DD-RSH-CAM predicts that Ag incorporated on the Si sublattice in 3C-carborundum has a ZPL energy for hole capture by the -1 charge state of 1.78 eV, a relaxation energy for hole capture in charge state -1 of 0.27 eV, an average phonon energy ⟨ħω⟩ for hole trapping at a defect of charge -1 of 84 meV, a lower bound to the Huang-Rhys S factor for hole capture at a centre in charge state -1 of 3.2, a classical activation barrier to radiationless hole capture at a centre of charge -1 of 2.11 eV and a PL peak position for radiative hole capture by the -1 charge state of 1.51 eV.

r²SCAN with HSE06 band edges gives Zr incorporated on the Mg sublattice in cubic MgZn₇Se₈ (#216) (atomically ordered alloy) a ZPL energy for hole capture by the +1 charge state of 1.50 eV, a relaxation energy for hole capture in charge state +1 of 0.27 eV, an average phonon energy ⟨ħω⟩ for hole trapping at a defect of charge +1 of 25 meV, a lower bound to the Huang-Rhys S factor for hole capture at a centre in charge state +1 of 10.6, a classical activation barrier to radiationless hole capture at a centre of charge +1 of 1.42 eV and an emission FWHM at 300 K for hole capture in charge state +1 of 0.29 eV.

HSE06 predicts that Cr on Hf's site in HfO2 (P42/nmc) (remark: this method missed its lab check on levels) has an E_ZPL (electron capture, initial charge 0) of 4.14 eV, a lattice reorganization energy λ (e⁻ capture, initial q = 0) of 2.16 eV, an average phonon energy for electron capture in charge state 0 of 63 meV, a classical electron capture barrier for charge state 0 of 0.45 eV, an Eem (radiative e⁻ capture, initial charge 0) of 1.98 eV and a full width at half maximum of the emission band at 300 K for electron capture at charge 0 of 0.95 eV.

DD-RSH-CAM gives the Ti interstitial in zinc-blende boron monophosphide (#216) (remark: a lower state may be missing; this method missed its lab check on levels) an E_ZPL (electron capture, initial charge +2) of 1.57 eV, a lattice reorganization energy λ (e⁻ capture, initial q = +2) of 0.08 eV, an Eem (radiative e⁻ capture, initial charge +2) of 1.50 eV and a full width at half maximum of the emission band at 300 K for electron capture at charge +2 of 0.15 eV.

HSE06 predicts that the Fe interstitial in sinoite (disilicon dinitride oxide) (remark: a lower state may be missing; this method missed its lab check on levels) has an E_ZPL (electron capture, initial charge +2) of 4.08 eV, a lattice reorganization energy λ (e⁻ capture, initial q = +2) of 0.85 eV, an average phonon energy for electron capture in charge state +2 of 80 meV, a HR factor S, lower limit (e⁻ capture, charge state +2) of 10.6, a classical electron capture barrier for charge state +2 of 3.09 eV and an Eem (radiative e⁻ capture, initial charge +2) of 3.23 eV.

r²SCAN with HSE06 band edges predicts that Fe at a substitutional site in cubic diamond (carbon) (remark: this method missed its lab check on levels) has a ZPL energy for hole capture by the -1 charge state of 4.20 eV, a relaxation energy for hole capture in charge state -1 of 0.25 eV, an average phonon energy ⟨ħω⟩ for hole trapping at a defect of charge -1 of 88 meV, a lower bound to the Huang-Rhys S factor for hole capture at a centre in charge state -1 of 2.9, a classical activation barrier to radiationless hole capture at a centre of charge -1 of 15.47 eV and an emission FWHM at 300 K for hole capture in charge state -1 of 0.36 eV.

r²SCAN with HSE06 band edges + a polaron self-interaction correction predicts that Cd incorporated on the Si sublattice in α-trisilicon tetranitride (substitutional on Wyckoff letter c (multiplicity 6), nitrogen coordination number 4, mean neighbour distance 1.73 Å) (remark: a charge may not be stable) has an E_ZPL (electron capture, initial charge -1) of 4.28 eV, a lattice reorganization energy λ (e⁻ capture, initial q = -1) of 0.75 eV, an average phonon energy for electron capture in charge state -1 of 95 meV, a HR factor S, lower limit (e⁻ capture, charge state -1) of 7.8, a classical electron capture barrier for charge state -1 of 4.17 eV and a full width at half maximum of the emission band at 300 K for electron capture at charge -1 of 0.64 eV.

r²SCAN with HSE06 band edges gives Ce incorporated on the Zr sublattice in tetragonal ZrO₂ (zirconium(IV) oxide) (#137) (remark: not checked against measurements) a ZPL energy for hole capture by the -1 charge state of 3.99 eV, a relaxation energy for hole capture in charge state -1 of 0.92 eV, an average phonon energy ⟨ħω⟩ for hole trapping at a defect of charge -1 of 71 meV, a lower bound to the Huang-Rhys S factor for hole capture at a centre in charge state -1 of 13.0, a classical activation barrier to radiationless hole capture at a centre of charge -1 of 2.54 eV and an emission FWHM at 300 K for hole capture in charge state -1 of 0.64 eV.

DD-RSH-CAM predicts that Mo incorporated on the Ge sublattice in α-quartz germanium(IV) oxide (#152) has an E_ZPL (electron capture, initial charge +2) of 4.74 eV, a lattice reorganization energy λ (e⁻ capture, initial q = +2) of 1.27 eV, an average phonon energy for electron capture in charge state +2 of 114 meV, a HR factor S, lower limit (e⁻ capture, charge state +2) of 11.1, a classical electron capture barrier for charge state +2 of 2.38 eV and an Eem (radiative e⁻ capture, initial charge +2) of 3.47 eV.

DD-RSH-CAM predicts that C on N's site in GaAl7N8 (Cm) (an ordered alloy, on the 2a site with 3 Al + 1 Ga neighbours at a mean 1.91 Å) (remark: this method missed its lab check on levels) has an E_ZPL (electron capture, initial charge 0) of 3.86 eV, a lattice reorganization energy λ (e⁻ capture, initial q = 0) of 0.79 eV, an average phonon energy for electron capture in charge state 0 of 75 meV, a HR factor S, lower limit (e⁻ capture, charge state 0) of 10.5, a classical electron capture barrier for charge state 0 of 2.97 eV and an Eem (radiative e⁻ capture, initial charge 0) of 3.07 eV.